PET-MAD-S 1.6 (machine-learned potential) gives the (001) surface plane of wolframite-type scandium orthotantalate (7.7 Å film) a surface formation energy of 1.61 J m⁻².
DFT-PBE gives the (100) surface plane of Cu2LaSi2 (space group No. 139) (8.3 Å film) a surface formation energy of 1.43 J m⁻².
MACE-MPA-0 (machine-learned potential) predicts that the (110) surface of MoNiSi (space group F-43m) (5.9 Å film) has a surface formation energy of 1.83 J m⁻².
DFT-PBE gives the (110) surface plane of L10 FeNi (space group No. 123) (7.0 Å film) (remark: doubtful: it includes the strain energy of another functional's geometry) a surface formation energy of 2.59 J m⁻².